Calculations on NbW2Mo (space group No. 47) (under +1.12% shear between [100] and [001]) with r2SCAN meta-GGA yield a computed band gap of 0.00 eV.